Calculated properties

- Zn5Te4S (P3m1), (11-21) surface: r²SCAN+rVV10 surface energy γ 0.41 J/m^2
- ordered Mg2.5Zn0.5N2 (Pmmn), (0 2 1) surface plane: r²SCAN surface energy γ 0.95 J/m^2